[HSE06 on r2SCAN geometries] a-InGaZnO4 (cooling rate 3 K/ps), O atom (bonded to 2 In and 2 Zn; 3.95 Å from the defect) at interstitial H (charge -1; as a hydroxyl; nearest metals Ga at 2.4 Å, In at 2.5 Å, In at 2.8 Å, In at 3.2 Å and Zn at 3.3 Å) (remark: such values missed their lab check; a learned potential made the glass; it may ionize in a larger cell; metals trap two of the electrons, and in HSE06 such forms are almost never as stable as charge +1; includes a lasting rearrangement of the glass): electric quadrupole coupling constant C_Q of the O-17 nucleus = 1.27 MHz
[r2SCAN ΔSCF on r2SCAN+rVV10 geometries] (101) surface of α-cristobalite SiO2 with a single-silanol density of 4.9 nm⁻², C atom (in C4H11NSi; bonded to 2 H, N and C; one of 2 alike) of the adsorbed product of the step O-SiH2(NEt2)* + H → O-SiH(NEt2)* + H2 (earlier: SiH2(NEt2)2 binds at O-H and loses NEt2 as HNEt2), areal coverage of 0.61 per square nanometer (remark: its lab check passed, but had no case like this; the product may have lower forms): C 1s XPS binding energy referred to the vacuum level of the surface before adsorption and calibrated to a single measured peak = 291.18 eV